Calculated properties

crystal; space group; case; functional; remark; result
Au2Ag; P6_3/mmc, hexagonal; -; PBEsol; -; ΔHf 0.0 eV/atom
TaMo3CN; Cm, monoclinic; +1.5% biaxial strain in the (001) plane; PBEsol; -; "DOS near EF (about ±0.2 eV) 0.572 states/eV per atom; ΔE vs. the undeformed cell 7.357 meV per atom; half-trace of the in-plane stress tensor (compression negative) 6.287 GPa"
Zr3O; R32; +1.5% shear strain between [0001] and [1-100]; PET-MAD-S 1.6 (machine-learned potential); -; "ΔE vs. the undeformed cell 0.960 meV per atom; shear component of the stress tensor 1.096 GPa"
PbSn; Pm-3m; -; PBEsol; -; ΔHf 0.0 eV/atom
GaAl5As6; P3m1, trigonal; -; LDA; -; me* 0.11 m0
hafnium nitride; P6_3/mmc, hexagonal; -0.8% uniaxial strain along [0001]; PBEsol; -; DOS near EF (about ±0.2 eV) 0.256 states/eV per atom
K3NaS2O8; P-3m1, trigonal; -; PBEsol; -; me* 0.51 m0
MgZn4O5; P6_3mc, hexagonal; -; rigid-ion Morse (force field); -; K0 144 GPa
germanium selenide; -; ultrathin sheet, +0.75% biaxial strain in its plane; PBE; -; "ΔE vs. the undeformed cell 0.555 meV per atom; average in-plane stress (tensile positive) 0.224 N/m"
Na2PtVO4; C2/m, monoclinic; -; PBE; -; ΔHf -1.5 eV/atom
Ba3ZrTi2O9; Amm2; +2% biaxial strain in the (100) plane; PBE; -; "a 11.96 Å; cell parameter along the b axis 6.026 Å; unit-cell parameter c 6.080 Å; ρ 5.630 g/cm³; average nearest-neighbor distance 2.111 Å; minimum distance from Ba to its nearest neighbors 2.776 Å"
BaSrZr2O6; Cmmm, orthorhombic; -; PBEsol; doubtful: it includes the strain energy of another functional's geometry; ΔHf -3.4 eV/atom
Pt5Ni3Ge2Si6; Pm; +0.75% uniaxial strain along [100]; PBE; -; "a 8.160 Å; cell parameter along the b axis 3.558 Å; unit-cell parameter c 8.123 Å; ρ 10.35 g/cm³; average nearest-neighbor distance 2.384 Å; minimum distance from Ge to its nearest neighbors 2.444 Å"
TiSn; P6_3/mmc, hexagonal; -; LDA (VWN); -; "DOS near EF (about ±0.2 eV) 0.426 states/eV per atom; average electron speed at the Fermi level 2.690 10⁵ m/s"
Mg3SSe2; P3m1, trigonal; -; LDA; -; theoretical direct band gap 2.260 eV
Hg5S3Se2; R3m; -; Stillinger-Weber (force field); -; "G_VRH 21.82 GPa; Hill-averaged Young's modulus 58.50 GPa; elastic stiffness c11 93.30 GPa; elastic stiffness c12 47.04 GPa; elastic stiffness c13 43.35 GPa; elastic stiffness c33 96.10 GPa"
In2GaSb3Te9; -; sheet; PBEsol; doubtful: the gap is so narrow that the bands may be crossed or inverted; theoretical band-gap energy 0.1 eV
In2GaAlO6; R3, rhombohedral; -; SevenNet-0 (machine-learned potential); -; lowest optical phonon frequency at Γ (imaginary shown as negative) 130.9 1/cm
NaAgCl2; R-3m, rhombohedral; -; r2SCAN; -; "ρ 3.883 g/cm³; average nearest-neighbor distance 2.782 Å"
GeSiC2; P3m1; -; GW (G₀W₀@PBEsol); -; theoretical direct band gap 3.983 eV
BaCaHf2O6; Pmm2, orthorhombic; -; SevenNet-0 (machine-learned potential); -; cell volume per atom 14 Å³/atom
Cs4ZnCl6; Im-3m, cubic; +1.5% uniaxial strain along [001]; PBEsol; -; cell volume per atom 40 Å³/atom
Li2TaSbO6; R-3, rhombohedral; -; PET-OMAD-S (machine-learned potential); -; cell volume per atom 11 Å³/atom
Sr3ZrTi2O9; P-3m1; +0.75% shear strain between [11-20] and [0001]; WC; -; me* 0.56 m0